{"formula": "Fe-Co compound FeCo3", "sg": "P4/nmm", "case": "neutral V_{Fe}, 32 atoms/cell", "xc": "r2SCAN", "density of states within about 0.4 eV of the Fermi level [states/eV per atom]": 0.757, "spin polarisation near the Fermi level [%]": -66.48, "net spin moment of the cell [μB]": 65.79, "largest spin moment on one atom [μB]": 3.023}
{"formula": "La2In", "sg": "Pnma", "case": "(001) surface, 9.8 Å film", "xc": "PBEsol", "mean distance to the nearest neighbour [Å]": 3.202, "distance between the film's outermost nuclei [Å]": 8.092, "shortest distance between two atoms [Å]": 3.136}
{"formula": "RbMoPO5Cl (100) surface", "sg": "P4/nmm", "case": "12.9 Å thick", "xc": "SOGGA", "remark": "doubtful: it includes the strain energy of another functional's geometry", "surface energy [J/m2]": 0.4}
{"formula": "artroeite (H2PbAlO2F3)", "case": "neutral F_{i}, 36-atom simulation cell, with respect to the elemental phases", "xc": "MS0", "remark": "doubtful: it includes the strain energy of another functional's geometry", "defect formation energy [eV]": 0.2}
{"formula": "W-Ir-In compound WIr2In", "sg": "P4/mmm", "case": "Al_{In}, on 1 of 8 sublattice sites", "xc": "HSE06", "density of states within about 0.4 eV of the Fermi level [states/eV per atom]": 0.361}
{"formula": "YSc5P6 (yttrium scandium phosphide)", "sg": "C2/m", "case": "(010) face, 5.6 Å thick", "xc": "N12", "remark": "doubtful: it includes the strain energy of another functional's geometry", "surface energy [J/m2]": 1.7}
{"formula": "In7As5Sb2", "sg": "Immm", "case": "neutral As interstitial, 28-atom cell", "xc": "PBEsol", "density of states within about 0.4 eV of the Fermi level [states/eV per atom]": 0.400}
{"formula": "Sc5As4Se", "sg": "C2/m", "case": "Sb_{As} (site 2 of 2), on 1 of 12 sublattice sites", "xc": "AM05", "remark": "doubtful: it includes the strain energy of another functional's geometry", "substitution energy [eV]": 1.3}